Simulation summary

Crystal & Symmetry & Case & Functional & Result \\
\hline
Ge1 Te4 Zr1 & Cmc2$_{1}$, No. 36 & temperature: 600, bands: hse06, carriers: holes, doping: 19 & AMSET without the carriers' screening of phonons (r2SCAN's bands fitted to HSE06's, with spin-orbit coupling) & hole mobility at 600 K (AMSET) 62 cm²/(V s); second-best-axis μ$_{p}$ at 600 K computed with AMSET 74 cm²/(V s); ratio of POP to total scattering rate for holes in the pristine crystal at T = 600 K 93 %; polar optical phonon scattering rate of holes in the pure crystal at 600 K 50.0 per ps; hole drift mobility μ computed using AMSET at a carrier density of 10¹⁹ cm⁻³ and 600 K 49 cm²/(V s); AMSET electrical conductivity at 600 K for a hole concentration of 10¹⁹ cm⁻³ 79 S/cm \\
wurtz-stannite Cu$_{2}$MgSiSe$_{4}$ & - & - & AMSET without the carriers' screening of phonons (r2SCAN's bands fitted to HSE06's, with spin-orbit coupling) & hole mobility at 600 K (AMSET) 16 cm²/(V s); peak thermoelectric power factor (PF) for holes calculated with AMSET at 600 K 9.3 μW/(cm K²); p-type Seebeck coefficient S (10¹⁹ cm⁻³, 600 K, AMSET) 397 μV K⁻¹; ZT_max (p-type, T = 600 K, κ$_{ph}$ assumed) 0.36; second-best-axis μ$_{p}$ at 600 K computed with AMSET 9 cm²/(V s); polar optical phonon scattering rate of holes in the pure crystal at 600 K 108.3 per ps \\
Sb1 Se2 & Cmc2$_{1}$, No. 36 & - & AMSET without the carriers' screening of phonons (r2SCAN's bands fitted to HSE06's, with spin-orbit coupling) & hole mobility at 600 K (AMSET) 19 cm²/(V s); peak thermoelectric power factor (PF) for holes calculated with AMSET at 600 K 11.7 μW/(cm K²); p-type Seebeck coefficient S (10¹⁹ cm⁻³, 600 K, AMSET) 395 μV K⁻¹; ZT_max (p-type, T = 600 K, κ$_{ph}$ assumed) 0.54; second-best-axis μ$_{p}$ at 600 K computed with AMSET 20 cm²/(V s); polar optical phonon scattering rate of holes in the pure crystal at 600 K 161.2 per ps \\
Ga4 Se3 & Pnnm, No. 58 & - & AMSET without the carriers' screening of phonons (r2SCAN's bands fitted to HSE06's, with spin-orbit coupling) & hole mobility at 600 K (AMSET) 22 cm²/(V s); peak thermoelectric power factor (PF) for holes calculated with AMSET at 600 K 3.3 μW/(cm K²); p-type Seebeck coefficient S (10¹⁹ cm⁻³, 600 K, AMSET) 281 μV K⁻¹; ZT_max (p-type, T = 600 K, κ$_{ph}$ assumed) 0.18; second-best-axis μ$_{p}$ at 600 K computed with AMSET 14 cm²/(V s); polar optical phonon scattering rate of holes in the pure crystal at 600 K 156.2 per ps \\
Ca3 Ga2 P4 & C2/c, No. 15 & - & AMSET without the carriers' screening of phonons (r2SCAN's bands fitted to HSE06's, with spin-orbit coupling) & hole mobility at 600 K (AMSET) 31 cm²/(V s); peak thermoelectric power factor (PF) for holes calculated with AMSET at 600 K 4.0 μW/(cm K²); p-type Seebeck coefficient S (10¹⁹ cm⁻³, 600 K, AMSET) 261 μV K⁻¹; ZT_max (p-type, T = 600 K, κ$_{ph}$ assumed) 0.20; second-best-axis μ$_{p}$ at 600 K computed with AMSET 22 cm²/(V s); polar optical phonon scattering rate of holes in the pure crystal at 600 K 137.7 per ps \\
Bi3InS6 & R3m & - & AMSET without the carriers' screening of phonons (r2SCAN's bands fitted to HSE06's, with spin-orbit coupling) & hole mobility at 600 K (AMSET) 7 cm²/(V s); peak thermoelectric power factor (PF) for holes calculated with AMSET at 600 K 2.1 μW/(cm K²); p-type Seebeck coefficient S (10¹⁹ cm⁻³, 600 K, AMSET) 333 μV K⁻¹; ZT_max (p-type, T = 600 K, κ$_{ph}$ assumed) 0.12; second-best-axis μ$_{p}$ at 600 K computed with AMSET 8 cm²/(V s); polar optical phonon scattering rate of holes in the pure crystal at 600 K 229.2 per ps \\
Al2Te2Se & Cc & - & AMSET without the carriers' screening of phonons (r2SCAN's bands fitted to HSE06's, with spin-orbit coupling) & hole mobility at 600 K (AMSET) 13 cm²/(V s); peak thermoelectric power factor (PF) for holes calculated with AMSET at 600 K 6.4 μW/(cm K²); p-type Seebeck coefficient S (10¹⁹ cm⁻³, 600 K, AMSET) 386 μV K⁻¹; ZT_max (p-type, T = 600 K, κ$_{ph}$ assumed) 0.31; second-best-axis μ$_{p}$ at 600 K computed with AMSET 14 cm²/(V s); polar optical phonon scattering rate of holes in the pure crystal at 600 K 141.2 per ps \\
Ge1 Sc2 Te4 & C2/m, No. 12 & temperature: 600, bands: hse06, carriers: holes, doping: 19 & AMSET without the carriers' screening of phonons (r2SCAN's bands fitted to HSE06's, with spin-orbit coupling) & hole mobility at 600 K (AMSET) 18 cm²/(V s); second-best-axis μ$_{p}$ at 600 K computed with AMSET 17 cm²/(V s); ratio of POP to total scattering rate for holes in the pristine crystal at T = 600 K 97 %; polar optical phonon scattering rate of holes in the pure crystal at 600 K 164.5 per ps; hole drift mobility μ computed using AMSET at a carrier density of 10¹⁹ cm⁻³ and 600 K 17 cm²/(V s); AMSET electrical conductivity at 600 K for a hole concentration of 10¹⁹ cm⁻³ 27 S/cm \\